DFT results

a Ga vacancy near the interface of Al2O3 on GaN(0001) (3.4 Å into the GaN from interface 1, the Ga face, (0001), of GaN against Al2O3) was studied in TASK (remark: one site in one model; a metastable level in HSE06; the defect moves or rebonds away from this site; includes a wider rearrangement of the stack; the same calculation in HSE06 missed its lab check), where its (+2/+1) charge transition level above the VBM of GaN equals 2.51 eV and its (+1/0) charge transition level above the VBM of GaN equals 0.49 eV.
Within HSE06 hybrid DFT, an Ga3-coordinated Se that takes the place of an N dangling-bond atom near the interface of SiO2 deposited on polar-face GaN (1.1 Å into the GaN from interface 2, the N face, (000-1), of GaN against SiO2) (remark: one site in one model; its depth differs with its charge; this method missed its lab check) is found to have a (+2/+1) charge transition level above the VBM of GaN of 0.15 eV.
Si on Ga's site with added H near the interface of Si3N4 on the polar faces of GaN (0.8 Å into the GaN from interface 1, the Ga face, (0001), of GaN against Si3N4) was studied in r2SCAN meta-GGA (remark: one site in one model; one charge is only metastable; its depth differs with its charge; the same calculation in HSE06 missed its lab check), where its (+2/+1) charge transition level above the VBM of GaN equals 3.29 eV.